1. ordered Sn0.25Si0.25Ge0.5 (space group R3m), antimony atom occupying a tin lattice site, on 1 of 7 sublattice sites: DFT (PBEsol) substitution energy 0.54 eV